Formula & Symmetry & Case & Functional & Electronic density of states near the Fermi level (within about 0.4 eV) [states/eV per atom] \\
\hline
Y3ScO & #166 & Cl atom occupying an O lattice site, substitution level 1/7 & OFR2 & 1.238 \\